Calculations on the reaction N-H* + Ru(dmpd)2 → N-Ru(dmpd)* + Hdmpd (Ru(dmpd)2 = bis(2,4-dimethylpentadienyl)ruthenium) at a full inhibitor layer of acetic acid (bound by AcOH + NH2* → C2H3O2* + NH3; 4.3 per nm²) on a-Si3N4 with 4.3 NH2/nm² and 4.3 NH/nm² (1.16 nm² supercell) with r2SCAN+rVV10 (remark: not checked against measurements; its edge-sharing tetrahedra may be unusually reactive; one patch of a glass that a learned potential made; the slab has a lower form) yield a reaction energy from the separated reactants to the separated products of 1.63 eV.
Calculations on the gas-phase reaction Si(OMe)3(OiPr) → SiH(OMe)3 + Me2CO with PBE0-D3(BJ) yield a magnitude of the imaginary frequency at the transition state of 497 cm⁻¹, a RTS(C-H) for bond breaking of 1.633 angstrom, a RTS(Si-O) for bond breaking of 2.024 angstrom and a r‡(Si···H), forming of 1.579 angstrom.
With optB88-vdW//rev-vdW-DF2, we obtain for CCCC(a) → CCC(a) + C(a), NiSi2(111), Si termination (remark: the same calculation in rev-vdW-DF2 missed its lab check; the surface itself rearranges; a much lower path may exist) an energy barrier for the surface reaction from the adsorbed initial state of 2.18 eV.
Calculations on AlN(10-10), with one NH2 on each top Al and one H on each top N, after adsorbing 1.1 HF per nm² (0.93 nm² surface cell) with r2SCAN+rVV10 yield an avg. Bader partial charge, added H on 1 N of 0.36 e and a ⟨d(H–N)⟩ for added H bonded to 1 N of 1.013 angstrom.
Calculations on the third transition state in the aqueous cleavage of the Si-N bond of SiF2-NH in the ring SiF2NH(SiH2NH)2 (a cluster model of silicon nitride) by HF with H3O⁺ (3 further explicit waters, etchant at 1 mol/L, its parts already together, associative path; at this point: Si-N breaks) with ωB97M-V/SMD//B3LYP-D4 yield a bond order (Wiberg) of the Si–N linkage to the departing fragment of 0.14, a net atomic charge of the silicon centre from intrinsic atomic orbitals of 2.03 e and an IAO partial charge of the leaving nitrogen atom of -1.00 e.
Calculations on Sn at the (10-12)[1-210] symmetric tilt grain boundary in hcp Ru (substituting on the most open Ru site, one solute atom per 0.69 nm²) with r²SCAN (remark: this method missed its lab check) yield an E_seg relative to a substitutional site in bulk Ru (negative if bound) of -0.50 eV.
With r2SCAN+rVV10, we obtain for Rh_6 on clean TiN(100) (lowest-energy 3D or upright configuration) a shortest Rh-Rh distance in the cluster of 2.55 angstrom, a shortest interatomic distance to N in the surface of 1.96 angstrom, a Bader charge transfer from the cluster to the support (positive when the cluster loses electrons) of -1.60 e, a net Hirshfeld spin moment of the cluster of 0.0 μ_B and a metal–support adhesion energy of the whole cluster, with the free cluster held in its adsorbed shape (positive if bound) of 13.30 eV.
Calculations on the removal of SH from gaseous Bi(SH)2 to leave Bi(SH) with ωB97M-V//ωB97X-D3(BJ) (remark: not checked against measurements) yield a bond dissociation energy (BDE) at 0 K of 1.99 eV.
With optB88-vdW//r2SCAN+rVV10, we obtain for the reaction BuCCH → C6H9* + H* (by C-H scission; BuCCH = 1-hexyne) on Cu (111), bare (0.88 nm² supercell) (remark: r2SCAN+rVV10 missed its lab check on barriers) an activation barrier from the adsorbed state of 1.60 eV and a transition-state level, with the zero of energy at the separated reactants of 0.11 eV.
With HSE06 on r2SCAN geometries, we obtain for an O atom (bonded to 3 In; to 3 In and 1 Zn without the defect; 1.86 Å from the defect) at an O vacancy holding two H (charge +2; as one H on metal and a hydroxyl; the missing O was bonded to 1 In, 1 Ga and 2 Zn; nearest metals Ga at 1.8 Å, Zn at 2.1 Å, In at 2.3 Å, Zn at 2.5 Å and Zn at 3.3 Å) in a-InGaZnO4 (cooling rate 270 K/ps) (remark: such values missed their lab check; a learned potential made the glass) a ¹⁷O quadrupole coupling C_Q (eQV_zz/h) of 4.15 MHz.
With r2SCAN+rVV10, we obtain for a free-standing (010) film of 6 cation layers cut from monoclinic (P21/c) HfO2 (with 2 × (O replaced by NH) on each face per 26 Å² cell) (remark: not checked against measurements) a surface energy γ (mean of both faces, relative to the crystal and free NH3 and H2O at 0 K) of 3.06 J m-2, an energy above the monoclinic bulk (space group P21/c), with NH3 and H2O referenced to the free molecules at 0 K of 838.3 meV per cation and a ΔE per O → NH substitution vs. the bare slab (NH3 in, H2O out, negative if favorable) of 1.038 eV.
With LDA, we obtain for wurtzite AlN with Zn on 16.7% of the cation sites and Zr on 16.7% of the cation sites ((0001) film at 0% biaxial strain, one quasi-random Al32Zn8Zr8N48 cell, single domain) (remark: not checked against measurements) an elastic modulus C11 of 311 GPa, an elastic modulus C12 of 149 GPa, an elastic modulus C13 of 131 GPa, an elastic modulus C33 of 253 GPa and an elastic modulus C44 of 89 GPa.
Calculations on the reaction Si-H* + Hf(MeCp)2Me(OMe) → Si-Hf(MeCp)2(OMe)* + CH4 (Hf(MeCp)2Me(OMe) = methoxo(methyl)bis(methylcyclopentadienyl)hafnium) on dimerized Si(100)-(2×1) surface saturated with one H atom per dimer atom (1.18 nm² supercell) with optB88-vdW//r2SCAN+rVV10 (remark: not checked against measurements; the gaseous product is hardly bound there) yield a reaction energy from the separated reactants to the adsorbed products of -0.76 eV.
With ωB97X-D3(BJ), we obtain for gaseous B(OMe)2⁻ (singlet, anion of: dimethoxoboron) a Hirshfeld charge q(B) of -0.30 e and a Hirshfeld fragment charge of each methoxido ligand of -0.35 e.
Calculations on wurtzite Al0.75Sc0.25N with Y on 4.17% of the cation sites (stress-free, one quasi-random Al34Sc12Y2N48 cell) with r²SCAN yield a longitudinal sound velocity v33^D of 9.07 km s⁻¹.
With LAK on r2SCAN geometries, we obtain for an In atom (bonded to 6 O; to 5 O without the defect; 2.89 Å from the defect) at interstitial H (charge +1; as a hydroxyl; nearest metals Ga at 2.4 Å, In at 2.6 Å, In at 2.9 Å, In at 3.1 Å and In at 3.3 Å) in amorphous In-Ga-Zn-O (In:Ga:Zn = 10:1:1) (remark: such values missed their lab check, which had only other elements; a learned potential made the glass; includes a lasting rearrangement of the glass) a ¹¹⁵In NQCC (C_Q) of 78 MHz.